First-principles data

DFT (PBEsol) predicts that cubic Nb-Pt compound NbPt2 in Fd-3m, No. 227 has a lowest q = 0 optical phonon frequency ν_opt (minus sign if imaginary) of -67.96 cm^-1.
PET-OMat-S (machine-learned potential) predicts that orthorhombic Cd3 Pb1 Se2 Te2 in Fmm2, No. 42 has a lowest q = 0 optical phonon frequency ν_opt (minus sign if imaginary) of 33.45 cm^-1.
PET-MAD-S 1.6 (machine-learned potential) gives monoclinic NbWGaC (niobium tungsten gallium carbide) in Pm, No. 6 a lowest q = 0 optical phonon frequency ν_opt (minus sign if imaginary) of 68.88 cm^-1.
MACE-MPA-0 (machine-learned potential) predicts that monoclinic ScBi3Al2O9 (scandium bismuth aluminum oxide) in C2/m, No. 12 has a lowest q = 0 optical phonon frequency ν_opt (minus sign if imaginary) of -206.0 cm^-1.
SevenNet-l3i5 (machine-learned potential) predicts that Cs2NaIrCl6 in Fm-3m has a lowest q = 0 optical phonon frequency ν_opt (minus sign if imaginary) of 29.67 cm^-1.
GFN1-xTB (tight binding) gives rhombohedral ordered Sn0.1Ge0.3Si0.6 in R3m, No. 160 a lowest q = 0 optical phonon frequency ν_opt (minus sign if imaginary) of 33.28 cm^-1.
SevenNet-0 (machine-learned potential) gives SrCa3Ir2Ag2N2 in Fmmm a lowest q = 0 optical phonon frequency ν_opt (minus sign if imaginary) of -38.40 cm^-1.
MACE-MPA-0 (machine-learned potential) gives orthorhombic Ti-Hf-Cr compound TiHfCr in Imma, No. 74 a lowest q = 0 optical phonon frequency ν_opt (minus sign if imaginary) of 31.95 cm^-1.